Q: What does optB88-vdW give for Rh₂Ti₂AsP (P4̄m2)?
A: The elastic Debye temperature is 371.8 K.

Task: estimate the r2SCAN meta-GGA result for LaSeF (P6̄m2).
Answer: elastic Debye temperature 317.1 K

Q: What does HSE06 hybrid DFT give for Al₆WNbTi₄ (C2/m)?
A: The elastic Debye temperature is 477.5 K.

Q: What does DFT (PBEsol) give for Zn₃CaSeTeS₂ (Pmm2)?
A: The elastic Debye temperature is 216.0 K.

Q: What does HSE06 hybrid DFT give for CuAgAuPd (P4mm)?
A: The elastic Debye temperature is 226.4 K.

Q: What does DFT (PBEsol) give for ZnNb (P4/mmm)?
A: The elastic Debye temperature is 383.5 K.

Task: estimate the DFT (PBEsol) result for Cu2CdGeS4 (I-42m).
Answer: elastic Debye temperature 311.6 K

Task: estimate the SevenNet-0 (machine-learned potential) result for CoSnCl4F2 (P-1).
Answer: elastic Debye temperature 250.8 K

Task: estimate the DFT (PBEsol) result for Zn₂NbTi (P4/mmm).
Answer: elastic Debye temperature 389.7 K

Q: What does DFT (PBEsol) give for ZrPbO₃ (Imma)?
A: The elastic Debye temperature is 408.2 K.

Q: What does DFT (PBEsol) give for PdRu₃Zr₂Si₃ (Amm2)?
A: The elastic Debye temperature is 414.0 K.

Q: What does DFT-LDA give for AlCoTi (I4mm)?
A: The elastic Debye temperature is 521.3 K.